Calculated properties

We ran r2SCAN+rVV10 on the etch step (*Si)(*SiH)2SiH + MeOH(g) → (*Si)(*SiH)2Si(OCH3) + H2(g) (MeOH replacing H) on Si(110), with one H on each top Si atom (1.25 nm² cell) and found that its change in outward dipole moment per cell from the initial surface to the transition state is 0.39 e Å, its charge q on the reacting Si at the TS geometry by Hirshfeld partitioning is 0.13 e, its charge q on the reacting O at the TS geometry by Hirshfeld partitioning is -0.13 e and its Δμ per cell along the outward normal (final minus initial surface, any gaseous product removed) is 0.17 e Å.